DFT results

We ran r2SCAN+rVV10 on C₈H₂₀I₄N₄Zn (P1̄, #2) and found that its number of 2p electrons per nitrogen atom in filled states is 3.8, its occupied N 2p band centre relative to the VBM is -5.30 eV, its number of 1s electrons per hydrogen atom in filled states is 0.7, its occupied H 1s band centre relative to the VBM is -5.77 eV, its number of 3d electrons per zinc atom in filled states is 10 and its occupied Zn 3d band centre relative to the VBM is -5.23 eV.
When Rb2BaZn2O4 (C2/m) is calculated with r2SCAN, the computed band gap is 2.29 eV.